Calculated properties

## tantalum nitride [P-6m2, hexagonal], Fe in solid solution, chemical potentials bounded by the elemental phases or spontaneous vacancy formation, competing compounds not considered
PBEsol on r2SCAN geometries results
remark: the same calculation in r2SCAN missed its lab check; may not be converged with the cell's size; this route is in doubt
Ta-rich equilibrium activation enthalpy of diffusion via V_N, with its most stable site as the zero of energy: 7.40 eV
Q (V_N mechanism, equilibrium, N-rich, from the most stable site): 15.40 eV

## niobium nitride [P-6m2, hexagonal], Sb in solid solution, chemical potentials bounded by the elemental phases or spontaneous vacancy formation, competing compounds not considered
RPBE on r2SCAN geometries results
remark: the same calculation in r2SCAN missed its lab check; this route is in doubt
Nb-rich equilibrium activation enthalpy of diffusion via V_N, with its most stable site as the zero of energy: 7.20 eV
Q (V_N mechanism, equilibrium, N-rich, from the most stable site): 12.93 eV